DFT results

Within r2SCAN meta-GGA, Ca2RhPdN (P4/mmm) is found to have a mean Bader basin volume (Ca) of 13.1 Å³, a mean Bader basin volume (Rh) of 22.9 Å³, a mean Bader basin volume (Pd) of 31.0 Å³ and a mean Bader basin volume (N) of 12.3 Å³.
TiIr<sub>3</sub>B<sub>4</sub> (P6<sub>3</sub>/m, No. 176) was studied in r2SCAN meta-GGA, where its mean Bader basin volume (Ti) equals 8.9 Å³, its mean Bader basin volume (Ir) equals 16.2 Å³ and its mean Bader basin volume (B) equals 6.6 Å³.
Na2Er2O(BO3)2 (P21/c) was studied in r2SCAN meta-GGA, where its mean Bader basin volume (Na) equals 8.3 Å³, its mean Bader basin volume (Er) equals 12.1 Å³, its mean Bader basin volume (B) equals 1.6 Å³ and its mean Bader basin volume (O) equals 14.4 Å³.
FeNiP (I-4m2, No. 119) was studied in r2SCAN meta-GGA, where its mean Bader basin volume (Fe) equals 10.6 Å³, its mean Bader basin volume (Ni) equals 11.3 Å³ and its mean Bader basin volume (P) equals 14.4 Å³.
Within r2SCAN meta-GGA, La<sub>3</sub>Mg (Pm-3m, No. 221) is found to have a mean Bader basin volume (La) of 35.0 Å³ and a mean Bader basin volume (Mg) of 30.0 Å³.
HfTi<sub>2</sub>C<sub>3</sub> (P-3m1, No. 164) was studied in r2SCAN meta-GGA, where its mean Bader basin volume (Hf) equals 10.7 Å³, its mean Bader basin volume (Ti) equals 8.0 Å³ and its mean Bader basin volume (C) equals 13.0 Å³.
Yb3Ga8 (Immm) was studied in r2SCAN meta-GGA, where its mean Bader basin volume (Yb) equals 17.5 Å³ and its mean Bader basin volume (Ga) equals 21.2 Å³.
Within r2SCAN+U, Sr<sub>3</sub>Ca<sub>5</sub>Mn<sub>7</sub>FeO<sub>24</sub> (Cm, No. 8) is found to have a mean Bader basin volume (Sr) of 14.4 Å³, a mean Bader basin volume (Ca) of 11.2 Å³, a mean Bader basin volume (Mn) of 6.5 Å³, a mean Bader basin volume (Fe) of 6.5 Å³ and a mean Bader basin volume (O) of 11.5 Å³.